| Formula | Space group | Theory | Remark | Absorption threshold for vertical transitions at α = 1 μm⁻¹ [eV] | Calculated absorption onset energy minus bandgap [eV] | Absorption threshold for vertical transitions at α = 10 μm⁻¹ [eV] | Absorption coefficient at 589 nm from direct transitions [per μm] | Photovoltaic efficiency limit of a 0.5 μm film from direct optical transitions [%] |
|---|---|---|---|---|---|---|---|---|
| VTl₂KO₄ | Pmn2₁ | r2SCAN+rVV10 shifted to the HSE06 gap | - | 3.59 | 0.90 | 3.77 | 0.00 | 1.0 |
| CuDy₂LiO₂Se₂ | P4̄m2 | r2SCAN shifted to the HSE06 gap | 4f levels left out | 2.99 | 0.05 | 3.92 | 0.00 | 4.6 |
| GaGe3Cl7 | C2/m | r2SCAN+rVV10 shifted to the HSE06 gap | - | 3.24 | 0.23 | 3.39 | 0.00 | 2.4 |
| Fr3Am(PO4)2 | P-3m1 | r2SCAN shifted to the HSE06 gap | - | 5.20 | 1.66 | 5.29 | 0.00 | 0.0 |
| KFeHBP2O9 | P-1 | r2SCAN+U shifted to the HSE06 gap | - | 4.20 | 0.01 | 4.33 | 0.00 | 0.0 |
| TiRbCsBr₆ | P312 | r2SCAN+rVV10 shifted to the HSE06 gap | - | 2.90 | 0.01 | 2.96 | 0.00 | 5.8 |
| NaN2HO6 | C2/c | r2SCAN shifted to the HSE06 gap | - | 5.51 | 0.05 | 6.30 | 0.00 | 0.0 |
| Pb₃Se₂O₆I₂ | C2/c | r2SCAN shifted to the HSE06 gap + SOC | - | 3.24 | 0.08 | 3.49 | 0.00 | 2.5 |
| Fr₂TeCl₄ | I4/mmm | r2SCAN+rVV10 shifted to the HSE06 gap | - | 4.69 | 1.44 | 4.72 | 0.00 | 0.7 |
| Ba₂MgO₆H₆ | P2₁/c | r2SCAN shifted to the HSE06 gap | - | 6.53 | 0.05 | 7.51 | 0.00 | 0.0 |
| Rb3SrPb2F9 | P-3m1 | r2SCAN shifted to the HSE06 gap | - | 4.97 | 0.05 | 5.37 | 0.00 | 0.0 |
| Rb2MgBr4 | P21/m | r2SCAN+rVV10 shifted to the HSE06 gap | - | 5.61 | 0.30 | 6.45 | 0.00 | 0.0 |
| PrHoH2Br4 | P-6m2 | r2SCAN+rVV10 shifted to the HSE06 gap | 4f levels left out | 4.42 | 0.07 | 4.91 | 0.00 | 0.0 |
| MnCeRbSe₃ | Cmcm | r2SCAN+rVV10 shifted to the HSE06 gap | - | 2.98 | 0.06 | 4.62 | 0.00 | 3.4 |
| PmRbSe₂ | R3̄m | r2SCAN+rVV10 shifted to the HSE06 gap | 4f levels left out | 3.30 | 0.65 | 3.39 | 0.00 | 1.7 |
| Ti₃MgLa₂Ba₂O₁₂ | P3̄ | r2SCAN shifted to the HSE06 gap | - | 3.56 | 0.09 | 4.16 | 0.00 | 1.1 |
| C16H16N2O4 | P-1 | r2SCAN+rVV10 shifted to the HSE06 gap | - | 3.99 | 0.16 | 4.05 | 0.00 | 0.0 |
| CdSe2O5 | C2/c | r2SCAN shifted to the HSE06 gap | - | 4.80 | 0.23 | 4.86 | 0.00 | 0.0 |
| marsturite (NaCaMn₃Si₅O₁₅H) | - | r2SCAN+U shifted to the HSE06 gap | - | 5.75 | 1.16 | 7.21 | 0.00 | 0.0 |
| bismuth oxide fluoride | R3̄m | r2SCAN shifted to the HSE06 gap | - | 4.84 | 0.58 | 5.17 | 0.00 | 0.0 |
| SrGe₂Br₆ | P2₁/c | r2SCAN+rVV10 shifted to the HSE06 gap | - | 3.90 | 0.27 | 4.01 | 0.00 | 0.1 |
| NaDyCu2F8 | I422 | r2SCAN shifted to the HSE06 gap | 4f levels left out | 5.67 | 0.06 | 5.98 | 0.00 | 0.0 |
| CrCaRbCl₆ | P3̄1c | r2SCAN+U+rVV10 shifted to the HSE06 gap | - | 4.36 | 0.02 | 5.05 | 0.00 | 0.0 |
| C₅H₈NO₈PSr₂ | P1̄ | r2SCAN+rVV10 shifted to the HSE06 gap | - | 6.59 | 0.73 | 7.29 | 0.00 | 0.0 |
| HgBiCsCl₆ | P312 | r2SCAN+rVV10 shifted to the HSE06 gap | - | 4.37 | 0.26 | 5.24 | 0.00 | 0.0 |
| NiMg₄O₅ | C2/m | r2SCAN+U shifted to the HSE06 gap | - | 5.80 | 0.53 | 5.89 | 0.00 | 0.0 |
| K₃NdP₂O₈ | P2₁/m | r2SCAN shifted to the HSE06 gap | 4f levels left out | 6.99 | 0.28 | 7.37 | 0.00 | 0.0 |
| FrLiS | P4/nmm | r2SCAN+rVV10 shifted to the HSE06 gap | - | 3.29 | 0.05 | 3.99 | 0.00 | 2.3 |
| PaCrLi₄O₆ | C2 | r2SCAN+U shifted to the HSE06 gap | - | 4.83 | 0.14 | 5.94 | 0.00 | 0.0 |
| PbSnTeO6 | P-31c | r2SCAN shifted to the HSE06 gap | - | 3.67 | 0.43 | 4.40 | 0.00 | 0.5 |
| C₁₄H₁₈Cl₂N₂O₂ | P1̄ | r2SCAN+rVV10 shifted to the HSE06 gap | - | 3.84 | 0.03 | 3.88 | 0.00 | 0.2 |
| ordered Rb₀.₂K₀.₈I | I4/mmm | r2SCAN+rVV10 shifted to the HSE06 gap | - | 5.00 | 0.01 | 5.81 | 0.00 | 0.0 |